crystal, space group, system, method, remark, surface energy [J/m²]
Hf3Mn2Ir, P4/mmm, "(110) surface, 8.9 Å film", PBEsol, -, 2.32
N3Ti2V, P21/m, "(010) facet, 4.4 Å film", PBEsol, -, 2.92
NiTe, I4/m, "(100) facet, 9.0 Å film", PBEsol, -, 0.73
orthorhombic perovskite LaO3Y, -, "(100) facet, 6.0 Å film", HSE06, -, 1.05
CrB-type NbB, Cmcm, "(100) surface, 9.8 Å film", SCAN+rVV10, doubtful: it includes the strain energy of another functional's geometry, 4.23
Ir5Rh, Amm2, "(110) facet, 6.9 Å film", PBEsol, -, 2.99
Rh2InP, Pmmn, "(100) surface, 7.1 Å film", LDA, doubtful: it includes the strain energy of another functional's geometry, 1.72
YPt2In, P21/m, "(010) surface, 10.9 Å film", PET-MAD-S 1.6 (machine-learned potential), -, 1.36